DFT results

CoZr3Si3 (C2/m) / r2SCAN / net magnetization 0.00 μB per atom
Nb4CsO10 (C2/m) / r2SCAN (remark: the magnetic order is undecided) / net magnetization 0.06 μB per atom
ordered Zr2W1.5Mo1.5Re (R-3m) / r2SCAN / net magnetization 0.00 μB per atom
ordered CuGa0.5Al0.5Te2 (I-4) / r2SCAN+rVV10 / net magnetization 0.00 μB per atom
CuBi2LaO4Br2 (Cccm) / HSE06 / net magnetization 0.00 μB per atom
Co4La3Si4Cl (I-4m2) / r2SCAN / net magnetization 0.00 μB per atom
ThY4N5 (R-3m) / r2SCAN / net magnetization 0.00 μB per atom
Zr6Sc2N7 (Fm-3m) / r2SCAN / net magnetization 0.00 μB per atom
Ta7PdLa8O31F (P1) / r2SCANh / net magnetization 0.00 μB per atom
AgV5 (P4/nmm) / r2SCAN / net magnetization 0.00 μB per atom
double perovskite InBa2SbO6 / r2SCAN / net magnetization 0.00 μB per atom
Ir17Ru10 (F-43m) / PBEsol / net magnetization 0.00 μB per atom
RbSbTe2 (R-3m) / r2SCAN+rVV10 / net magnetization 0.00 μB per atom
ZrBe4N4 (P2/c) / r2SCAN / net magnetization 0.00 μB per atom
SbB3N3F3 (P1) / r2SCAN+rVV10 / net magnetization 0.00 μB per atom
IrLa2Si3 (Fmmm) / r2SCAN+rVV10 / net magnetization 0.00 μB per atom